Simulation summary

We ran hybrid DFT (HSE06) on substitutional N at the O site in low-density amorphous InGaZnO4 (ρ = 5.24 g/cm³) (at an O site originally bonded to Ga at 1.81 Å, Ga at 1.86 Å, Zn at 2.00 Å) (remark: a learned potential made the glass; not checked against measurements, and a related check on crystals missed; a single hole may be bound too weakly; one site in one model; includes a lasting rearrangement of the glass) and found that its (1+/0) CTL below the CBM is 1.54 eV and its (1+/0) CTL above the VBM is 1.05 eV.